Ti4Ga5Sn [P4/m, No. 83], Ge substituting for Ga (next to 5 Ga, 1 Sn and 6 Ti), 1 in 15 by PBEsol -> substitution energy 0.0 eV
PtPS(001) surface [P2_13, No. 198], 8.7 Å film by PBEsol -> surface energy σ 0.5 J/m^2
Mg2Sn5(100) surface [P4/mbm, No. 127], 15.6 Å film by r²SCAN (remark: doubtful: it includes the strain energy of another functional's geometry) -> surface energy σ 0.5 J/m^2
Co3Cu(110) surface [P4/mmm, No. 123], 3.5 Å film by PBEsol -> average nearest-neighbor distance ⟨dNN⟩ 2.342 Å, vertical distance between the film's topmost and bottommost nuclei 1.803 Å, smallest interatomic separation 2.311 Å
InVSe2 [P-6m2], (11-20) surface, 8.2 Å film by LDA -> work function φ 4.8 eV
Mg2Cd4Se3S2Te [Cm, No. 8] by PBEsol -> mh* (harmonic average over directions) 0.320 m0, ΔH_mix relative to Mg2Cd4Se5Te (Cm) and Mg2Cd4S5Te (Cm) -2.665 meV/atom
La5Ga2(100) surface [C2/c, No. 15], 8.0 Å film by r²SCAN -> DOS within ~0.2 eV of EF 1.123 states/eV per atom
Pr2Ni2ON3 [Fmmm, No. 69] by SevenNet-l3i5 (machine-learned potential) (remark: doubtful: it relaxed to a cell whose proportions differ from the given one's by over 8%) -> K0 124 GPa